Calculations on a C atom (in a molecule with no bond to the surface; bonded to 3 H and C) of intact adsorbed acetic acid on OH/H-terminated Si(100)-(2×1) (one of each per dimer, all OH on the same side of the dimer row) (adsorbate coverage of 0.85 per nm²) with HSE06 ΔSCF on r²SCAN+rVV10 geometries (remark: not checked against measurements; at best metastable, as a reacted form is lower) yield a ΔBE(C 1s) vs. C bonded to 3 H and C in AcOH(g) of -1.35 eV.
Calculations on a C atom (bonded to 3 H and C; one of 2 alike) of intact adsorbed AlMe2(OiPr) on silylated SiO₂ (α-cristobalite, (101) face) with 2.4 –OSi(CH₃)₃ and 2.4 residual OH per nm² (adsorbate coverage of 0.61 per nm²) with r²SCAN ΔSCF on r²SCAN+rVV10 geometries (remark: not checked against measurements; one of several forms of this termination) yield a C 1s BE shift from gas-phase Al(CH3)2(OiPr) (reference atom: C bonded to 3 H and C) of -1.33 eV, an initial-state part of the C 1s shift (relative to C bonded to 3 H and C in gaseous AlMe2(OiPr)) of -0.62 eV and a final-state (screening) part of the C 1s shift (relative to C bonded to 3 H and C in gaseous AlMe2(OiPr)) of -0.71 eV.